First-principles data

Task: estimate the DFT (r2SCAN) result for AuFe2Zn intermetallic (space group P4/mmm).
Answer: mass density 11.21 g/cm^3, nearest-neighbor distance averaged over all atoms 2.645 Å, cell parameter a 3.740 Å, c-axis length 3.959 Å and ⟨d⟩ from the Fe site to its 12 NNs 2.697 Å

Q: What does DFT-PBEsol give for V4PdPt (space group P2/m)?
A: The atomic volume is 13.6 Å3/atom.